DFT results

| compound | space group | theory | interband ε_2 averaged over 800–2500 nm |
|---|---|---|---|
| tetragonal BaCoGaMg2 | P4/mmm | r²SCAN | 16 |
| orthorhombic B6Nb2Ti3 | Cmmm | r²SCAN | 24 |
| tetragonal Cu2FO2 | I4/mmm | r²SCAN | 13 |
| orthorhombic SbSn2Te4 | Cmmm | r2SCAN+rVV10 | 11 |
| rhombohedral Ag2Te3 | R-3m | r2SCAN+rVV10 | 54 |
| tetragonal CCo2FeSc | P4/mmm | r²SCAN | 34 |
| TiMoC2 | R-3m | r²SCAN | 38 |
| orthorhombic NbRh5Sc2 | Pbam | r²SCAN | 49 |
| Sc8SiAs3Te4 | R-3m | r²SCAN | 4.4 |
| monoclinic AuGeTe3 | C2/m | r2SCAN+rVV10 | 14 |
| MnPd4PtAs | P4/mmm | r²SCAN | 32 |
| tetragonal Au3Hf2Ni | P4mm | r²SCAN | 14 |
| tetragonal GeRu5Si2Y2 | P4/mbm | r²SCAN | 14 |
| orthorhombic Ni2Si3Y2 | Cmcm | r²SCAN | 25 |
| tetragonal BiCMg2Y | P4/mmm | r²SCAN | 7.1 |
| orthorhombic Ga4Mg4Sr3 | Immm | r²SCAN | 22 |
| tetragonal BC2Ta3 | I4/mmm | r²SCAN | 12 |
| tetragonal GeSnTe2Zr2 | P-4m2 | r²SCAN | 12 |
| orthorhombic As4CuGe2Si | Fmm2 | r²SCAN | 5.8 |
| hexagonal InMgSc | P6_3/mmc | r²SCAN | 30 |
| tetragonal ordered SrMg0.8Zn0.2 | P4/mmm | r²SCAN | 19 |
| BaCdSb2 | I4/mmm | r2SCAN+rVV10 | 5.4 |
| tetragonal CoHf2Mo | P4/mmm | r²SCAN | 41 |
| NbVP | P-62m | r²SCAN | 49 |